Task: estimate the DFT (r2SCAN) result for Ga5 Ni1 Rh4 (P4/mmm).
Answer: abs. cross section per particle volume (small sphere in water, 400–700 nm) 17 μm²/μm³ and abs. cross section per particle volume (small sphere in water, 700–1350 nm) 7.1 μm²/μm³

Q: What does DFT (r2SCAN) give for B2 Fe1 Mn1 (Pmn2_1)?
A: The bare intraband plasma frequency ħω_p is 4.00 eV, the minimum unscreened plasma energy over polarizations is 3.24 eV, the −ε′/ε″ (633 nm) is 0.07, the solar absorptance of an opaque sample is 43 %, the light transmittance τv of a 10 nm layer is 23 % and the width of the hyperbolic region is 0.00 eV.

Q: What does hybrid DFT (HSE06) give for C7H3N4I (P2_1)?
A: The calculated bandgap is 3.44 eV.

Task: estimate the DFT (r2SCAN) result for Y2GaSnGe (Pmmn).
Answer: EFG Vzz (Y) -1.98 ×10²¹ V/m², EFG asymmetry (Y) 0.96, EFG Vzz (Ga) -7.03 ×10²¹ V/m², EFG asymmetry (Ga) 0.43, unsigned quadrupole coupling constant (QCC) of Ga 29.1 MHz and highest Ga NQR frequency 15.0 MHz

Task: estimate the DFT (r2SCAN) result for Au1 La4 Ru2 (Cc).
Answer: DOS at EF 0.61 per eV per atom

Task: estimate the DFT (r2SCAN) result for Am1 Ba2 O6 Ru1 (Fm-3m).
Answer: N(EF) with SOC 0.50 per eV per atom

Task: estimate the DFT (r2SCAN) result for Ca8Rh3Pd2 (Cmmm).
Answer: average QTAIM atomic volume of Ca 16.1 Å³, average QTAIM atomic volume of Rh 38.0 Å³ and average QTAIM atomic volume of Pd 45.7 Å³

Q: What does DFT (r2SCAN) give for MgNi3Al9 (C2/m)?
A: The average net Bader charge per Mg atom is 1.63 e, the average net Bader charge per Ni atom is -2.54 e and the average net Bader charge per Al atom is 0.67 e.